Computed values

Si-doped polar orthorhombic (Pca2_1) Hf₀.₅Zr₀.₅O₂ with Si on 3.12% of the cation sites and uncompensated vacancies on 3.12% of the O sites, stress-free, one quasi-random Zr16Hf15SiO62 cell, uniform polarization reversal with oxygen crossing the cation planes, through Pbcm / r2SCAN+rVV10 / mean anion displacement between the two polarization states, relative to the cations 0.704 angstrom / effective anion charge averaged over the switching path -2.10 e
Pca2₁ HfO₂ with La on 3.12% and P on 3.12% of the cation sites, stress-free, one quasi-random Hf30LaPO64 cell, uniform polarization reversal with oxygen crossing the cation planes, through Pbcm / r2SCAN+rVV10 / mean anion displacement between the two polarization states, relative to the cations 0.749 angstrom / effective anion charge averaged over the switching path -2.06 e
polar orthorhombic (Pca21) HfO2 with La on 6.25% of the cation sites and compensating vacancies on 1.56% of the O sites, (001) film at -2% biaxial strain, one quasi-random Hf30La2O63 cell, uniform polarization reversal with the polar and spacer layers swapping roles / r2SCAN+rVV10 / mean anion displacement between the two polarization states, relative to the cations 0.569 angstrom / effective anion charge averaged over the switching path -2.02 e
AlN (wurtzite), Ca content 8.33% and Zr content 8.33% of cation sites, (0001) film at +3% biaxial strain, one quasi-random Al40Ca4Zr4N48 cell, uniform polarization reversal through the layered hexagonal structure / r2SCAN+rVV10 / mean anion displacement between the two polarization states, relative to the cations 0.990 angstrom / effective anion charge averaged over the switching path -3.09 e
ZnO (wurtzite), Li content 4.17% and Al content 4.17% of cation sites, stress-free, one quasi-random Zn44Li2Al2O48 cell, uniform polarization reversal through the layered hexagonal structure / r2SCAN+rVV10 / mean anion displacement between the two polarization states, relative to the cations 1.241 angstrom / effective anion charge averaged over the switching path -2.00 e
Pca2_1 Hf₀.₅Zr₀.₅O₂:Sr with 3.12% Sr on the cation sublattice and 1.56% compensating plus 1.56% uncompensated V_O on the O sublattice, stress-free, one quasi-random Zr16Hf15SrO62 cell, uniform polarization reversal with the polar and spacer layers swapping roles / r2SCAN+rVV10 / mean anion displacement between the two polarization states, relative to the cations 0.517 angstrom / effective anion charge averaged over the switching path -2.01 e
Hf₀.₅Zr₀.₅O₂ (Pca2₁) doped with Ce at 12.5% of the cation sublattice, (001) film at -2% biaxial strain, one quasi-random Hf14Zr14Ce4O64 cell, uniform polarization reversal with oxygen crossing the cation planes, through Pbcm / r2SCAN+rVV10 / mean anion displacement between the two polarization states, relative to the cations 0.745 angstrom / effective anion charge averaged over the switching path -1.99 e